Q: What does r2SCAN give for Si-site Mo at the Si-core Frank partial dislocation of vacancy character in hexagonal SiC [P6₃mc, no. 186] (polytype 4H, Burgers vector b = 1/4[0001], line sense ⟨11-20⟩, fault lying in (0001), best core structure located, defects 12.3 Å apart along the core)?
A: The dNN(Mo), bulk, q = 0 is 2.03 Å, the Löwdin charge of Mo in the bulk, charge state 0 is 0.96 e, the Hirshfeld moment on the Mo atom in the bulk crystal (q = 0) is 1.46 μ_B and the relaxation volume in the bulk, charge state 0 is 7.7 Å^3.

Task: estimate the PBEsol result for Mo on Al's site at the 1/2⟨110⟩ 60° dislocation in Al [Fm-3m] (Burgers vector 1/2⟨110⟩, line along ⟨110⟩, glide plane (111), one defect per 8.5 Å of line).
Answer: distance between Mo and its closest neighboring atom at the core 2.67 Å, Löwdin Q(Mo), core site 0.12 e, distance of the lowest-energy site from the dislocation core centre 1.0 Å and excess Voronoi volume of its most stable site in the clean dislocation core -1.8 %

Q: What does r2SCAN give for an extra Mo atom in amorphous SiO2 of ordinary density, built by bond switching (charge +1, mean over cells' lowest sites) (remark: this method missed its lab check; the glass is a bond-switching model)?
A: The dNN of Mo is 2.30 Å.